formula  symmetry  method  width of hyperbolic range [eV]  mean interband ε2 from 800 to 2500 nm
tetragonal Ca2Zn5Si3  P-4m2  r2SCAN  0.00  25
Mg5AuIn  P4/mmm  r2SCAN  0.00  35
rhombohedral La8PtSe4S3  R-3m  r²SCAN+rVV10  0.00  26
tetragonal CaRh2GaGe  P4/nmm  r2SCAN  0.00  42
hexagonal Mg2PdGa3  P6_3/mmc  r2SCAN  0.00  49
hexagonal Sr3Ge5  P-62m  r2SCAN  0.00  12
PdGe4  Ccce  r2SCAN  0.00  72
hexagonal Ni2AsTe2  P6_3/mmc  r²SCAN+rVV10  0.00  34
tetragonal Zr2NbAu  P4/mmm  r2SCAN  0.00  45
Ta4GeC2As  P-6m2  r2SCAN  0.00  33
tetragonal Ca2Au3Al4Si  P-4m2  r2SCAN  0.00  38
monoclinic Sr2PdCu2  C2/m  r2SCAN  0.00  25
tetragonal Ca2AgAu3Al4  P-4m2  r2SCAN  0.00  45
tetragonal Zr12AgZn3  P4/mmm  r2SCAN  0.00  51
TiPd4Al5  P4/mmm  r2SCAN  0.00  37
orthorhombic BaPd3Sb  Imma  r2SCAN  0.00  21
tetragonal Mg5PdAu4  P4/mmm  r2SCAN  0.00  30
monoclinic AgAu2Sn6  C2/m  r2SCAN  0.00  62
tetragonal BaPt2O4  I4_1/a  r2SCAN  0.00  15
orthorhombic La3Ag9Al2  Immm  r2SCAN  0.00  49
Pt2SnTe3  P-3m1  r²SCAN+rVV10  0.00  43
rhombohedral Y2ZnSe  R-3m  r2SCAN  0.00  19
tetragonal Ca4YAg5  P4/mmm  r2SCAN  0.00  15
tetragonal MgHfZn2  P4/mmm  r2SCAN  0.00  35
Sc2ZnIn  P4/mmm  r2SCAN  0.06  19
orthorhombic MgNi12B5  Immm  r2SCAN  0.00  57
LaPdCuGe2  P4/nmm  r2SCAN  0.00  25
MgZn3  Pmmn  r2SCAN  0.00  49
orthorhombic CaCuSn3  Cmmm  r2SCAN  0.00  34
monoclinic La2Pd2Cu  C2/m  r2SCAN  0.00  37
monoclinic Sc2PdGa2  C2/m  r2SCAN  0.00  41
MnCu4Al  Cmmm  r2SCAN  0.00  18